First-principles data

zinc-blende GaAs (space group F-43m), B on Ga's site next to Mg on Ga's site, charge -1 by r²SCAN → QTAIM charge of a single As atom 1.3 Å away from the defect centre -0.80 e, mean Bader charge on 2 As atoms at 2.9 Å from the defect centre -0.54 e, mean Bader charge on 2 As atoms at 3.3 Å from the defect centre -0.93 e, QTAIM charge of a single Ga atom 3.3 Å away from the defect centre 0.65 e, QTAIM charge of a single Ga atom 3.4 Å away from the defect centre 0.66 e, QTAIM charge of a single As atom 4.0 Å away from the defect centre -0.54 e